DFT results

compound & system & theory & remark & result \\
\hline
amorphous HfO2 surface with OH at an areal density of 6.7 nm⁻² & C atom (bonded to H and 2 C; one of 5 alike) of intact adsorbed benzaldehyde, surface concentration Γ = 0.84 nm⁻² & r²SCAN+rVV10 & one small patch, and a learned potential made the glass & bonded C–H distance 1.08 angstrom; shortest C-C bond distance 1.38 angstrom; largest bond length d(C–C) 1.40 angstrom; vertical position with respect to the top non-H surface atom prior to adsorption 0.2 angstrom \\
HfF4 (100) & reaction Hf* + PMe3(g) → Hf(PMe3)* at a top Hf atom (originally bonded to 6 F), surface area of 1.52 nm² per cell & rev-vdW-DF2//r²SCAN+rVV10 & not checked against measurements & energy of reaction for ligand uptake -1.54 eV \\
Ga1 N1 & point defect Si(N), μ_tot(q = +2) = 1 μB, μ_tot(q = +1) = 2 μB, q = +1 in a metastable atomic configuration & r2SCAN meta-GGA & it has rearranged away from the named sites; one charge is never the lowest (negative U); the same atoms are lower as another defect & mass-weighted structural difference ΔQ = (Σ mi ΔR_i²)^½ between charge states +2 and +1 2.74 amu^½ Å; largest atomic displacement between the +2 and +1 charge states 0.28 angstrom \\
F/Al(111) with 1.2 F atoms nm⁻² adsorbed on the originally clean surface & removal of one surface atom as AlF(g), surface area of 0.83 nm² per cell & r²SCAN+rVV10 & not checked against measurements; an upper bound & energy cost of removal at the easiest site found, with any ligands abstracted from the surface 2.50 eV \\
isolated neutral V–Re atom pair & energies in the center-of-mass system, collision at zero impact parameter, lowest state found & scalar-relativistic MP2 & not checked against measurements; lacks spin-orbit coupling, which matters here & minimum internuclear distance at a collision energy of 100 eV 1.029 angstrom \\
the reaction SiHI* → SiH* + I* on Cu(111) & - & optB88-vdW//rev-vdW-DF2 & not checked against measurements & reaction energy E_rxn, non-interacting separate adsorbates -0.39 eV \\
wurtzite Al0.75Sc0.25N doped with 2.08% In on the cation sites & fully relaxed, single Al35Sc12InN48 SQS, single domain & HSE06 hybrid DFT & the same calculation in r2SCAN+rVV10 missed its lab check & d33 14.1 pm/V; d31 -5.3 pm/V; d15 -2.6 pm/V; effective thin-film piezoelectric constant d33,f, clamped in plane, along c 8.69 pm/V \\
elementary step RhH(PF3)4* → RhH(PF3)3* + PF3* on Rh(111) at an P precoverage of 5.1 nm⁻² & in-plane cell area 1.57 nm² & rev-vdW-DF2 & this method puts whole depositions too far uphill; the surface itself rearranges & reaction energy E_rxn, non-interacting separate adsorbates -1.63 eV \\
the aqueous equilibrium [Sn(H2O)5]²⁺ + C6H4N3⁻ ⇌ [Sn(C6H5N3)(OH)(H2O)2]⁺ + 2 H2O & ligand, in any protonation state: benzotriazole & r²SCAN-D4/SMD//B3LYP-D4 with 12 explicit outer waters & the same calculation in ωB97M-V/SMD missed its lab check; the method's mean absolute error on like measurements is 1.9 log units & common logarithm of the equilibrium binding constant at 25 °C 2.4 \\
a-Al2O3 slab with 7.2 surface OH per nm² & reaction O-[C4H12NSi]* + WCl5 → O-WCl4* + [C4H12NSi]Cl at a full inhibitor layer of bis(dimethylamino)dimethylsilane (bound by SiMe2(NMe2)2 + H* → SiC4H12N* + C2H7N; 1.8 per nm²), A = 1.11 nm² per cell & optB88-vdW//r²SCAN+rVV10 & not checked against measurements; from a constrained structure, not a true saddle; one patch of a glass that a learned potential made; the slab has a lower form; the true top may be higher & TS energy relative to separated reactants -0.63 eV; activation barrier relative to the adsorbed state 0.43 eV \\
gas-phase reaction Mg(OtBu)2 + NH3 → Mg(NH2)(OtBu) + tBuOH & - & transition-state theory on ωB97M-V//PBE0-D3(BJ) & not checked against measurements; the saddle lies below the separated products; the reactants first form a complex; the barrier from the reactants' complex may be much higher & log10 of the rate per molecule in s⁻¹ at a co-reactant partial pressure of 100 Pa and 200 °C 2.0; log10 of the rate per molecule in s⁻¹ at a co-reactant partial pressure of 100 Pa and 300 °C 3.1; log10 of the rate per molecule in s⁻¹ at a co-reactant partial pressure of 100 Pa and 400 °C 4.0 \\
isolated neutral N–Se atom pair & energies in the center-of-mass system, collision at zero impact parameter, lowest state found & scalar-relativistic Hartree-Fock & not checked against measurements & minimum internuclear distance at a collision energy of 1000 eV 0.394 angstrom; minimum internuclear distance at a collision energy of 3000 eV 0.2476 angstrom \\